Crystal, Symmetry, measured, Theory, Shear elastic modulus [GPa], Young's modulus [GPa]
CdInPTe, "R3m, rhombohedral", -, r2SCAN+rVV10, 21, 57
Li2Cr2O7 (lithium dichromate), "Pnma, orthorhombic", -, r2SCAN+rVV10, 6, 17
Zr3Se2, "I4/mmm, tetragonal", -, r2SCAN+rVV10, 52, 125
TiO2, Pbcn, "TiO2 (phase not stated): Young's modulus 287 GPa (single crystal); TiO2 (rutile, P42/mnm): shear modulus 112.44 GPa (single crystal, 298 K, Hill average from single-crystal constants, ultrasonic pulse)", r2SCAN meta-GGA, 112, 287